DFT results

At the rev-vdW-DF2 level, an ordered monolayer of the alcohol C12H26O (R-OH → RO* + ½ H2, R = dodecyl) on clean Rh(111) (4.02 × 10¹⁴ molecules/cm², 1 per cell) (remark: not checked against measurements) shows a monolayer formation energy per molecule from the uncoated substrate and the vapor (negative values favorable) of -1.28 eV, a reaction energy per unit area relative to the uncoated surface and gas-phase molecules (negative = favorable) of -5.1 eV/nm² and a φ (uncoated substrate) of 5.47 eV.
According to LAK on r2SCAN geometries, 3C-SiC (F-43m) at a substitutional Zn doping level of 7.6×10²⁰/cm³ (1.56% of Si sites) (periodic neutral impurities, r2SCAN lattice of the undoped host, spin-orbit coupling neglected) (remark: not checked against measurements; one dopant per cell can't show mixed charge states) has a number of free carriers per dopant atom in the host bands of 0.00.